Simulation summary

m-hafnia, O interstitial, total magnetization (μB): 1 for q = -1, 0 for q = -2 / DD-r2SCAN (remark: one charge is never the lowest (negative U); the host also self-traps holes; such values missed their lab check) / emission linewidth at 0 K for hole capture by the -2 charge state 0.52 eV
α-Al2O3 (space group R-3c), Fe on Al's site, net spin 4 μB at charge -1 and 3 μB at charge -2 / HISS (remark: such values missed their lab check) / emission linewidth at 0 K for hole capture by the -2 charge state 0.70 eV
diamond cubic Si (space group Fd-3m), Rh on Si's site, net spin 1 μB at charge 0 and 0 μB at charge -1 / DFT (r2SCAN) (remark: such values missed their lab check) / emission linewidth at 0 K for hole capture by the -1 charge state 0.12 eV
diamond-cubic germanium (space group Fd-3m), substitutional Fe impurity, total magnetization (μB): 5 for q = -1, 4 for q = -2 / hybrid DFT (HSE06) (remark: such values missed their lab check) / FWHM at 0 K of the luminescence from electron capture by a centre of charge -1 0.06 eV / emission linewidth at 0 K for hole capture by the -2 charge state 0.06 eV
hexagonal lanthana (space group P-3m1), Zn substitutional on La, total magnetization (μB): 1 for q = -2, 0 for q = -3 / DFT (r2SCAN) (remark: one charge is never the lowest (negative U); the host also self-traps holes; such values missed their lab check) / emission linewidth at 0 K for hole capture by the -3 charge state 0.46 eV
wurtzite aluminum nitride, Si substitutional on N, total magnetization (μB): 2 for q = +1, 1 for q = 0 / DD-r2SCAN (remark: such values missed their lab check) / emission linewidth at 0 K for hole capture by the 0 charge state 0.48 eV
4H-silicon carbide, Au substitutional on Si, at the h site of Si, total magnetic moment 3 μ_B for q = 0 and 2 μ_B for q = -1 / hybrid DFT (HSE06) (remark: such values missed their lab check) / FWHM at 0 K of the luminescence from electron capture by a centre of charge 0 0.31 eV / emission linewidth at 0 K for hole capture by the -1 charge state 0.31 eV
wurtzite gallium nitride (space group P63mc), K substitutional on Ga, total magnetization (μB): 1 for q = +1, 2 for q = 0 / DD-r2SCAN (remark: the spin is unsure; may be a broken-symmetry spin state; such values missed their lab check) / FWHM at 0 K of the luminescence from electron capture by a centre of charge +1 0.38 eV